rev-vdW-DF2 run on ordered Ta0.5Nb0.5S2 (Pm, no. 6) finished: density of states within about 0.4 eV of the Fermi energy = 0.666 states/eV per atom
rVV10 run on VMo3S7Se (P3m1, no. 156), lattice parameters set to TaMo3S7Se values finished: net spin moment = 0.07 μB per atom
PBEsol run on Ag2SnSiTe4 (Ama2, no. 40) finished: V/N = 32.2 A^3/atom
WC run on PdTl2F5 (P4/mmm, no. 123) finished: density of states within about 0.2 eV of the Fermi energy = 0.068 states/eV per atom